Calculated properties

## dissociative electron ionisation of an isolated PO(OH) molecule into PO⁺, neutral OH and 2 outgoing electrons
B2GP-PLYP-D3(BJ)//ωB97X-D3(BJ) results
remark: not checked against measurements
reaction threshold energy from thermochemistry at 0 K: 13.04 eV

## gas-phase dissociation InHMeCl → InMeCl + H
r2SCAN-D4//ωB97X-D3(BJ) results
remark: not checked against measurements
ΔE_diss(0 K): 2.76 eV

## Hf(NH2)Cl4(ads) → HfCl4(ads) + NH2(ads) on mixed-terminated (Hf/N) HfN(100)
harmonic transition-state theory on rev-vdW-DF2 results
remark: this method missed its lab check on barriers; the program warned about an electronic state
lg(k_fwd/s⁻¹) at 200 °C: 1.3
lg(k_fwd/s⁻¹) at 300 °C: 3.3
lg(k_fwd/s⁻¹) at 400 °C: 4.7
log10 of the reverse reaction rate per site in s⁻¹ at unit coverages and 300 °C: 5.5

## wurtzite GaN [#186], tungsten substituting for gallium, total magnetic moment 1 μB for q = +2 and 2 μB for q = +1
HSE06 hybrid DFT results
remark: such barriers missed their lab check, and real ones can be far lower
classical electron capture barrier at charge +2 from the configuration coordinate diagram: 0.21 eV
Marcus electron-capture barrier, q = +2: 0.18 eV
Marcus barrier for hole capture in charge state +1: 0.65 eV

## amorphous Al2O3 with 7.2 OH per nm², PH3 adsorbed, 1.11 nm² cell, gas at 10 Pa
transition-state theory on optB88-vdW//r2SCAN+rVV10 results
remark: not checked against measurements; includes a surface proton's move; one patch of a glass that a learned potential made; the slab has a lower form
log10 of the equilibrium site occupancy (fraction of sites) by the intact molecule at 250 °C, neglecting reactions: -6.4

## hydroxylated α-cristobalite SiO2(101) with 4.9 single silanols per nm², etch step (*O)3Si(OH) + COF2(g) → (*O)3SiF + COF(OH)(g) (COF2 replacing OH), A = 1.63 nm² per surface cell
ωB97M-V//r2SCAN+rVV10 results
remark: r2SCAN+rVV10 missed its lab check on barriers
intrinsic activation energy (relative to the adsorbed reactant): 1.28 eV
ETS relative to the separated reactants: 0.86 eV
transition-state energy relative to the adsorbed products: 2.25 eV

## MgCl2 (bulk) [R-3m], etch reaction MgCl2(s) + 2 THF(g) → MgCl2(THF)2(g)
ωB97M-V//r2SCAN+rVV10 results
remark: only r2SCAN+rVV10 has a lab check's verdict
ΔE_rxn per atom removed (overall reaction): 0.23 eV

## Zn at the coincidence interface of Ru(0001) with β-Si3N4(0001), site of lowest segregation energy, one solute atom per 1.58 nm², near-coincidence match of 25:3 surface cells, in-plane rotation 30°, misfit accommodated by straining Si3N4 2.6% and 2.6%
r2SCAN meta-GGA results
remark: an idealized interface, with no sites tried inside the Si3N4
nearest Ru neighbor distance of the Zn solute: 2.61 Å
nearest N neighbor distance of the Zn solute: 3.09 Å
Bader charge of the Zn solute: 0.38 e
Voronoi atomic volume of segregated Zn: 15.5 Å3

## bare rutile GeO2(110) slab, etch step HCl(g) → Cl (on 1 Ge) + H (on 1 O) (HCl splitting its H-Cl bond, starting over Ge and O), 1.07 nm² slab model
r2SCAN+rVV10 results
remark: sensitive to the slab's thickness; charges from the smooth valence density
total Bader charge of the gas-derived atoms in the adsorbed product state: 0.11 e

## tetragonal (P42/nmc) ZrO2:Mg with Mg at a cation-site fraction of 6.25% and compensating V_O at an O-site fraction of 3.12%, in-plane lattice fixed to the polar phase's (111) plane at 0% biaxial strain, most stable orientation of this phase, one Zr30Mg2O62 special quasirandom structure
r2SCAN+rVV10 results
density ρ: 5.870 g/cm³
effective polar phonon frequency: 233 cm⁻¹

## clean InN(0001)-2×2 with In adatoms, reaction H2O(g) → OH* + H* (dissociative adsorption; OH goes to the In rest atom and H to the In adatom) at an adatom and the nearest rest atom (bare In and bare In), 1.30 nm² cell
transition-state theory on r2SCAN+rVV10 results
remark: this method missed its lab check on barriers
log rate (base 10, s⁻¹ per free site) with the gas at 1 Torr as the initial state, at 400 °C: 3.7
log rate (base 10, s⁻¹ per free site) with the gas at 1 Torr as the initial state, at 550 °C: 3.5
log rate (base 10, s⁻¹ per free site) with the gas at 1 Torr as the initial state, at 700 °C: 3.4
base-10 logarithm of the rate constant (s⁻¹) at 400 °C, with the adsorbed state as the initial state: 6.8
base-10 logarithm of the rate constant (s⁻¹) at 550 °C, with the adsorbed state as the initial state: 7.8
base-10 logarithm of the rate constant (s⁻¹) at 700 °C, with the adsorbed state as the initial state: 8.6

## W(110) (clean surface), CF3C2H4SH adsorbed, slab cell with a surface area of 1.13 nm²
transition-state theory on optB88-vdW//r2SCAN+rVV10 results
remark: not checked against measurements
molecular desorption activation energy from the local Arrhenius slope at 250 °C: 1.58 eV
log10(k_des/s⁻¹) for molecular desorption at 150 °C: -0.2
log10(k_des/s⁻¹) for molecular desorption at 250 °C: 3.5
log10(k_des/s⁻¹) for molecular desorption at 350 °C: 5.9
log10(k_des/s⁻¹) for molecular desorption at 450 °C: 7.6

## unpassivated CuO(111) surface, reaction Cu* + Al(CH3)3(g) → [1 Al in Cu's place, with 1 CH3 adsorbed]* + Cu(CH3)2(g) at a top Cu atom (originally bonded to 3 O), A = 1.39 nm² per surface cell
HSE06-D3(BJ)//r2SCAN+rVV10 results
remark: not checked against measurements; a state may be metastable; electrons also move or pair; r2SCAN+rVV10 distorts this crystal's cell
calculated reaction energy of the conversion reaction: -1.30 eV

## short-circuited metal-ferroelectric-metal capacitor of P4mm BaTiO3(001) with RuO2-terminated SrRuO3(001) as the metal, thickness 21 cation planes, terminated by BaO, SrRuO3 in the cubic perovskite structure strained to match the ferroelectric, abrupt junctions, single-domain state
r2SCAN+rVV10 results
remark: not checked against measurements
strain normal to the interface at the film's mid-thickness, taking bulk with the same in-plane lattice as zero: -0.8 %
mean out-of-plane polar shift between the cation and anion sublattices in the bulk: 0.14 Å

## tetragonal PbTiO3 [P4mm], interstitial Cu
r2SCAN meta-GGA results
nearest-neighbour Cu–O distance, charge state +3: 1.83 Å
nearest-neighbour Cu–O distance, charge state +2: 1.91 Å
nearest-neighbour Cu–O distance, charge state +1: 2.04 Å

## the gas-phase dissociative ionization e⁻ + CuH(vtms) → Cu(vtms) + H⁺ + 2 e⁻, vtms: vinyltrimethylsilane
r2SCAN-D4//ωB97X-D3(BJ) results
remark: not checked against measurements
reaction threshold energy from thermochemistry at 0 K: 17.24 eV

## intermediate of the gas-phase abstraction MoO2I2 + SiH3 → MoO2I + SiH3I, doublet, with both the old and the new bonds, off the path
ωB97X-D3(BJ) results
S_rel (298 K, 1 bar, separated reactants as zero): -140.2 J/(mol K)
Hirshfeld fragment charge (first reactant): -0.16 e
fragment spin population of reactant 1: 0.97

## gas-phase dissociative electron attachment e⁻ + CH2Ph → C7H6⁻ (SMILES [CH]c1ccccc1) + H, parent molecule: benzyl radical
PBE0-D3(BJ)//ωB97X-D3(BJ) results
remark: not checked against measurements
reaction threshold energy from thermochemistry at 0 K: 3.58 eV

## MnP-type NiSi [#62], iron substituting for nickel
DFT (PBEsol) results
remark: not checked against measurements
P_min, lowest principal value of the elastic dipole tensor Pij (P > 0 for expansion): -2.2 eV
P2, elastic dipole tensor eigenvalue with P1 ≤ P2 ≤ P3 (positive for expansion): -1.8 eV
largest principal value of the elastic dipole tensor (positive for lattice expansion): 1.4 eV

## In-Zn-O in the amorphous phase (In:Zn at. ratio 1:3), O atom (neighbours Zn at 1.91 Å (which has 4 O), Zn at 2.06 Å (5 O), Zn at 2.08 Å (4 O), In at 2.15 Å (5 O)), pristine, quenched model 1, 1 eV broadening, energies calibrated against the measured ZnO peak
LAK with a full core hole on r2SCAN geometries results
remark: not checked against measurements; a learned potential made the glass
oxygen K-edge photoabsorption cross section at peak 1 of 3: 0.83 Mb
O K-edge XAS intensity at the top of peak 2 of 3 (as a cross section): 0.78 Mb
oxygen K-edge X-ray absorption cross section at peak 3 of 3: 0.66 Mb

## porous organosilicate glass (SiCOH) with two methyl groups to three Si (modelled as Si27C18O45H54), one HCl molecule, at one cell's lowest site, centred 2.9 Å from the nearest atom of the undisturbed glass, closest contact H to O 1.89 Å, at rest
r2SCAN+rVV10 results
remark: the glass is a bond-switching model
maximum guest harmonic frequency in the frozen-host approximation: 2670 cm⁻¹
2nd highest harmonic frequency of the guest (host atoms fixed): 500 cm⁻¹
3rd highest harmonic frequency of the guest (host atoms fixed): 390 cm⁻¹
4th highest harmonic normal-mode frequency of the gas species with the glass network fixed: 100 cm⁻¹
5th highest harmonic normal-mode frequency of the gas species with the glass network fixed: 50 cm⁻¹
6th highest harmonic normal-mode frequency of the gas species with the glass network fixed: 30 cm⁻¹

## the aqueous equilibrium [Ru(H2O)6]³⁺ + C2H4O7P2⁴⁻ ⇌ [Ru(C2H5O7P2)(OH)(H2O)3]⁻ + 2 H2O, ligand, in any protonation state: 1-hydroxyethane-1,1-diphosphonate
PBE0-D3(BJ)/SMD//B3LYP-D4 with no outer waters results
remark: the same calculation in ωB97M-V/SMD missed its lab check; the method's mean absolute error on like measurements is 8.8 log units
decadic logarithm of the complexation constant at 25 °C: 56.0

## a-InGaZnO4 cooled at a rate of 3 × 10¹² K/s, 24 Zn atoms, defect-free quenched configuration #4
r2SCAN with semicore states results
remark: such values missed their lab check; a learned potential made the glass
mean absolute C_Q(⁶⁷Zn) (all sites): 22.8 MHz
magnitude of the ⁶⁷Zn quadrupole coupling constant C_Q averaged over the 22 atoms with 4 O nearest neighbors: 23.3 MHz

## zinc-blende Si0.5Ge0.5, gallium substituting for silicon next to a silicon-site vacancy, ordered alloy, total magnetic moment 1 μB for q = 0 and 0 μB for q = -1
HISS results
remark: the same atoms are lower as another defect; the spin is unsure; may be a broken-symmetry spin state; such values missed their lab check
vertical emission energy for recombination of a conduction band electron with the defect in charge state 0: 0.66 eV
vertical photoionisation energy for electron release from charge state -1: 1.09 eV
vertical PL energy, valence band hole captured by the defect at q = -1: 0.27 eV
optical ionization energy (vertical) for hole detrapping from charge 0: 0.69 eV